revTPSS run on ordered Ba0.5Sr0.5Hg5 (space group P6/mmm, hexagonal) finished: DOS within ~0.4 eV of EF = 0.414 states/eV per atom
DFT-r2SCAN run on CsCl-type RuSc, uniaxial strain ε = -3.6% along [001] finished: DOS within ~0.2 eV of EF = 0.828 states/eV per atom, mean Fermi velocity ⟨vF⟩ = 5.590 10⁵ m/s
HSE06@PBE run on β-HGaO2 (space group Pmn21) finished: calculated minimum direct band gap = 4.581 eV; vs expt.: HGaO2 (α, Pnma): optical gap = 5.27 eV (direct allowed transition, sol-gel dip-coated film on quartz, UV-VIS absorption)
DFT-PBEsol run on O6SnSr2Ti (space group I4/m, tetragonal) finished: ρ_calc = 5.825 g/cm³, average nearest-neighbor distance ⟨dNN⟩ = 2.089 Å, length of lattice vector a = 5.577 Å, length of lattice vector c = 8.024 Å, avg. NN distance at the Sn site (6 neighbors) = 2.053 Å